Calculated properties

With DFT (r2SCAN), we obtain for an In atom (with a share of the trapped electrons; neighbours O at 2.06, 2.12, 2.46 and 2.51 Å; nearest metal In at 2.96 Å; 1.78 Å from the defect) at an O vacancy (charge 0; the missing O was bonded to 2 In and 1 Zn; nearest metals In at 1.8 Å, In at 1.9 Å, Zn at 2.0 Å, Ga at 3.0 Å and Zn at 3.4 Å) in amorphous InGaZnO₄ quenched at 3 K/ps (remark: such values missed their lab check, which had only other elements; a learned potential made the glass; the sign means little, as η is near 1) a quadrupole coupling constant C_Q of ¹¹⁵In of 333 MHz and a η (EFG) of 0.94.